| compound | symmetry | theory | result |
|---|---|---|---|
| Li₅NBr₂ | Immm | r²SCAN | effective mass of electrons along the crystallographic a axis 0.36 m0; b-axis electron effective mass 0.38 m0; electron effective mass m_e* along the c direction 0.43 m0 |
| CdReO4Br | C2/m | HSE06 | calculated band-gap energy 3.65 eV |